phenol adsorbed on bare CoSi2(111), ending in a Si-Co-Si trilayer, molecularly adsorbed at 0.91 per nm² / rev-vdW-DF2 / shortest bond from adsorbate C to surface Si 1.97 Å
amorphous Al2O3 on amorphous In3GaZn2O8, O atom (bonded to 1 Ga at 1.88 Å, 2 Zn at 1.95 to 2.05 Å and 1 In at 2.31 Å; 5.3 Å from the defect's centre; 6.9 Å into the amorphous In3GaZn2O8 from the interface) at an O vacancy with added 2 F (charge 0; 6.6 Å into the amorphous In3GaZn2O8 from the interface) in a stack / r2SCAN ΔSCF on HSE06 geometries (remark: atoms' shifts narrowly missed their lab check; one small model of the interface; includes a wider rearrangement of the stack) / core-level O 1s binding-energy shift (relative to the mean line inside the amorphous In3GaZn2O8 without the defect) 1.15 eV
(100)-oriented β-ZrF4 surface, ligand transfer F* + SiCl2(CH3)2 → Cl* + SiFCl(CH3)2, which hands Cl to a top Zr atom (originally bonded to 6 F), surface area of 1.54 nm² per cell / HSE06-D3(BJ)//r2SCAN+rVV10 (remark: r2SCAN+rVV10 missed its lab check on barriers) / activation barrier (from the adsorbed state) 1.04 eV / transition-state energy (relative to the separated reactants) 0.18 eV / reverse barrier (from the adsorbed products) 1.04 eV / overall barrier (largest rise from any state to a later one, desorption included) 1.04 eV
2H-MoS2:V (P63/mmc, 12.5% Mo-site substitution, [V] = 2.3×10²¹ cm⁻³), layered bulk crystal, periodic neutral dopants, pristine r2SCAN+rVV10 cell, no SOC / r2SCAN on r2SCAN+rVV10 geometries (remark: not checked against measurements) / energy of the conduction valley at K relative to the band edge (undoped host) 0.064 eV / change on doping in the energy of the conduction valley at K relative to the band edge -0.069 eV
t-ZrO2 (space group P42/nmc) co-doped with 3.12% Gd and 3.12% Ga on cation sites plus 1.56% compensating V_O per O site, zero external stress, random alloy modelled by one Zr30GdGaO63 SQS / DFT (PBEsol) (remark: the same calculation in r2SCAN+rVV10 missed its lab check) / mean static permittivity (at fixed strain) 43.8 / lowest principal static permittivity (at fixed strain) 21.3 / middle principal static permittivity (at fixed strain) 53.2 / highest principal static permittivity (at fixed strain) 56.8
α-quartz SiO2 [P3221], Au on Si's site, net spin 1 μB at charge 0 and 0 μB at charge -1 / r2SCAN meta-GGA (remark: such values missed their lab check) / emission width at 0 K (electron capture at charge 0) 0.57 eV / emission width at 0 K (hole capture at charge -1) 0.52 eV
three-coordinated Si defect (2 × Si, 1 × O neighbors) near the interface of Si(001) with Al2O3, 0.6 Å into the Si from interface 1, the upper (001) face of Si against Al2O3, total charge 0, reaction: Si• + HCl → Si-Cl + H / r2SCAN+rVV10 (remark: one path at one site in one model; the released atom ends up bonded, not free; the products have a lower arrangement; not checked against measurements) / reaction energy (final less initial state) -0.84 eV
baddeleyite-type HfO2, silicon replacing hafnium (Si_Hf), total magnetization (μB): 0 for q = 0, 1 for q = -1, metastable minimum for q = 0 / HISS + one-dimensional multiphonon theory with HSE06 coupling (remark: one vibration describes it poorly; from an extrapolated curve; such values missed their lab check badly, and real capture can be far faster) / direct multiphonon capture cross-section at 300 K (electron capture at charge 0) 1.9e-21 cm²
Langmuir–Hinshelwood step Al(CH3CH(CH2)CH3)2* + TaF5* → Al(CH3CH(CH2)CH3)2F* + TaF4* on the Al-terminated Al3Ta(110) slab / harmonic transition-state theory on r2SCAN+rVV10//rev-vdW-DF2 (remark: the same calculation in rev-vdW-DF2 missed its lab check on barriers) / log10 of the forward rate constant in s⁻¹ (200 °C, per site at unit coverages) 12.9 / log10 of the forward rate constant in s⁻¹ (300 °C, per site at unit coverages) 12.8 / log10 of the forward rate constant in s⁻¹ (400 °C, per site at unit coverages) 12.8 / log10 of the backward rate constant in s⁻¹ (300 °C, per site at unit coverages) 5.6
Si [Fd-3m, no. 227], silver interstitial at a coherent twin boundary (CTB) lying on (111), charge state +1, relative to its most stable bulk site / HSE06 on r2SCAN geometries (VASP) (remark: not checked against measurements) / site energy (0.0 Å from the fault's middle, beside 6 Si) -0.241 eV
the aqueous reaction H2O + Ge(OH)3(OGeF2(OH)) → GeF2(OH)2 + Ge(OH)4, undissociated molecules at 1 mol/L in pure water, no explicit solvent / ωB97M-V/C-PCM//B3LYP-D4 (remark: checked against only a few measurements) / Gibbs energy of reaction at 25 °C -3.8 kJ/mol
Cl-modified W(110) (4.7 Cl nm⁻² added to the bare surface), recoil ejection of Cl from the surface, outermost Cl atom with 3 Cl-W bonds to the surface, 4.457 eV recoil along the outward surface normal, 0.85 nm² cell, 0 K, single trajectory / r2SCAN molecular dynamics / force pulling the Cl back (at 10.52 fs) 1.95 eV/Å / force pulling the Cl back (at 23.13 fs) 1.81 eV/Å / force pulling the Cl back (at 38.07 fs) 1.40 eV/Å / force pulling the Cl back (at 52.86 fs) 1.02 eV/Å / force pulling the Cl back (at 73.99 fs) 0.56 eV/Å / force pulling the Cl back (at 98.76 fs) 0.32 eV/Å
hydroxylated bixbyite-type In2O3(111) (3.4 bridging OH nm⁻²), band of the bend of OH bonded to three In (the higher in wavenumber of 2 such; 3 modes per cell), in-plane cell area of 1.8 nm² / rev-vdW-DF2 (remark: such values missed their lab check in r2SCAN+rVV10) / harmonic wavenumber (intensity-weighted mean) 638 cm-1
CaPtSn [Pnma, no. 62], relaxed using the r2SCAN functional, b the shortest axis and c the longest / DFT (PBEsol) / mean Fermi velocity 5.86 ×10⁵ m/s
β-Si3N4(0001) with 6.0 NH2 and 6.0 NH per nm², band of the rock of CH3 bonded to C (the 2nd highest in wavenumber of 3 such; 2 modes per cell) at the reacting site after the step N-H* + Hf(NEtMe)4 → N-Hf(NEtMe)3* + HNEtMe, 1.5 nm² cell / rev-vdW-DF2 (remark: not checked against measurements; the product may have lower forms) / infrared intensity (per cell, field normal to the surface) 0.3 km/mol
the aqueous equilibrium [MoO2F4]²⁻ + HF ⇌ [MoOF5(OH)]²⁻ / ωB97M-V/SMD//B3LYP-D4 with 12 explicit outer waters plus a DLPNO-CCSD(T) correction found without them (remark: not checked against measurements, and ωB97M-V/SMD's mean absolute error on binding constants is 1.8 log units) / log10 of the equilibrium constant at 25 °C -20.5
zincblende GaP [F-43m, no. 216], tungsten replacing gallium (W_Ga), overall spin moment 2 μB when the defect charge is +1, 1 μB when it is 0 / DD-r2SCAN / transition level above valence band (+1/0) 1.12 eV / transition level below conduction band (+1/0) 1.24 eV
SiCl3CH3 on CsCl-structured RuSi(110), mixed Ru/Si termination / optB88-vdW//rev-vdW-DF2 (remark: the same calculation in rev-vdW-DF2 missed its lab check on binding energies) / harmonic free energy of adsorption at 10 Pa (200 °C) 0.68 eV / harmonic free energy of adsorption at 10 Pa (300 °C) 0.92 eV / harmonic free energy of adsorption at 10 Pa (400 °C) 1.16 eV
the aqueous cleavage of the Si-N bond of Si(NH2)3-N(CH3)SiH3 (a cluster model of SiCN) by water (helped by H3PO4), 3 further explicit waters, etchant at 1 mol/L, associative path / ωB97M-V/SMD//B3LYP-D4 (remark: this method missed its lab check) / electronic energy of the fourth transition state relative to the separated reactants (Si-O forms) -108.3 kJ/mol / electronic energy of the fourth intermediate relative to the separated reactants (adduct) -142.5 kJ/mol / electronic energy of the fifth transition state relative to the separated reactants (2 H transfers) -138.6 kJ/mol / electronic energy of the fifth intermediate relative to the separated reactants (adduct) -189.2 kJ/mol / electronic energy of the sixth transition state relative to the separated reactants (Si-O breaks) -107.7 kJ/mol / electronic energy of the sixth intermediate relative to the separated reactants (adduct) -136.3 kJ/mol
wurtzite GaN [P63mc], Mn on Ga's site, net spin 3 μB at charge +1 and 4 μB at charge 0 / r2SCAN meta-GGA (remark: from an extrapolated curve; such barriers missed their lab check, and real ones can be far lower) / classical capture barrier from the configuration-coordinate curves (electron capture at charge +1) 0.36 eV / classical capture barrier from the configuration-coordinate curves (hole capture at charge 0) 0.04 eV
formation of the O⁺ fragment ion from gaseous MoOCl⁺ by neutral loss of MoCl / ωB97M-V//ωB97X-D3(BJ) (remark: not checked against measurements) / dissociation energy at 0 K 11.58 eV
amorphous InGaZnO4 (cooled at 270 K/ps), O atom (bonded to 2 In, 1 Ga and 1 Zn at 1.89 to 2.24 Å), defect-free, quenched sample 2 / LAK on r2SCAN geometries (remark: such values missed their lab check; a learned potential made the glass) / quadrupole coupling C_Q of ¹⁷O 2.16 MHz
gaseous Ni(PF3)4 / PBE0-D3(BJ) / dipole moment 0.00 D / HOMO energy -8.21 eV / calculated HOMO-LUMO gap 7.26 eV / zero-point energy 112.4 kJ/mol / standard entropy at 298 K 619 J/(mol K) / harmonic wavenumber of the strongest infrared band 906 cm-1
SiCl2N(C(CH3)(NCH(CH3)2))(CH(CH3)2)/CoSi(100) (Co/Si-terminated) / rev-vdW-DF2 (remark: this method missed its lab check) / formation energy (against CH4(g), NH3(g), SiH4(g), HCl(g) and H2(g)) 2.19 eV
Zr-doped SrTiO3 perovskite (1 Zr replacing Ti per 4 f.u.), epitaxial (110) film, 0% in-plane biaxial strain, P1 symmetry, axes apc ≤ bpc / DFT-LDA (remark: the same calculation in PBEsol on the r2SCAN+rVV10 structure missed its lab check; for one orientation of the dopants) / optical permittivity along a 5.67 / optical permittivity along b 5.68 / optical permittivity along c 5.64
the first transition state in the aqueous cleavage of the Si-O bond of Si(OH)2-O in the ring Si(OH)2O(SiH2O)3 (a cluster model of SiO2) by acid hydrolysis with H3O⁺, 3 further explicit waters, etchant at 1 mol/L, associative path; at this point: Si-O forms / B3LYP-D4/C-PCM / Si-O distance (bond to the leaving group) 1.672 Å / magnitude of the imaginary frequency 117 cm-1 / Si-O distance (forming bond) 2.280 Å / angle between the forming bond and the bond to the leaving group 176 degrees
one Ti atom on free-standing monolayer 1H-MoS2 with a 21.8° tilt boundary of pentagons and heptagons, with Mo-Mo bonds, where it lands, in a periodic sheet of 120 atoms / r2SCAN+rVV10 (remark: the cell has a second, opposite boundary) / highest filled level relative to the vacuum (on the atom's side) -5.34 eV / lowest empty level relative to the vacuum (on the atom's side) -5.06 eV
reaction Rh(acac)(CO)2* → Rh(acac)(CO)* + CO* on Rh(111) precovered with 10.2 Si per nm², 1.57 nm² cell, acac: acetylacetonate / RPBE//rev-vdW-DF2 (remark: it binds differently on the clean surface) / energy of the transition state less that on the clean surface, both relative to the gas -0.32 eV
clean Ge-terminated Si(001)-(2×1), reaction BH3(g) → BH2* + H* (dissociative adsorption) at the two atoms of one dimer (bare Ge and bare Ge), A = 2.36 nm² per surface cell / transition-state theory on rev-vdW-DF2//r2SCAN+rVV10 (remark: r2SCAN+rVV10 missed its lab check on barriers) / log10 of the rate constant of crossing the barrier in s⁻¹ (from the adsorbed state, 400 °C) 12.1 / log10 of the rate constant of crossing the barrier in s⁻¹ (from the adsorbed state, 600 °C) 12.3
Mo(110) (bare) versus β-phase Si3N4(0001) terminated by OH at 6.0 per nm² and NH at 6.0 per nm², initial uptake of MoCl5 after the inhibitor pyridine (100 Pa; a layer with a one-molecule gap in each cell wherever it stays), p_precursor = 10 Pa / transition-state theory on optB88-vdW//r2SCAN+rVV10 (no better than guessing on published processes) (remark: r2SCAN+rVV10 missed its lab check on sticking probabilities; first steps on ideal surfaces, not a film's selectivity; the slab has a lower form; this approach missed its lab check on selectivity; uptake on Mo(110) may be too high; uptake on hydroxylated Si3N4 may be too high) / log10 of the uptake rate on Mo(110) over that on hydroxylated Si3N4 (400 °C) 4.2
amorphous In-Ga-Zn oxide (In:Ga:Zn = 1:3:6), O atom (bonded to 4 Zn; 3.15 Å from the defect) at an O vacancy (charge +2; the missing O was bonded to 1 Ga and 3 Zn; nearest metals Zn at 1.9 Å, Zn at 2.4 Å, Ga at 2.8 Å, Zn at 3.0 Å and Zn at 3.1 Å) / LAK on r2SCAN geometries (remark: such values missed their lab check; a learned potential made the glass) / quadrupole coupling C_Q of ¹⁷O 3.27 MHz
Sc-doped rutile TiO2 with 2 Sc replacing Ti and 1 O vacancy per 8 formula units, min-energy config. found, (001) film, 0% biaxial strain, SG Imm2, ideal rutile axes, a ≤ b / DFT-LDA (remark: not checked against measurements; undoped rutile TiO2 comes out much too soft; includes local shifts around the defects) / mean polar displacement of Ti along a 0.048 Å / mean polar displacement of Ti along b 0.048 Å / mean polar displacement of Ti along c 0.000 Å / ionic polarization from formal charges 6.5 μC/cm²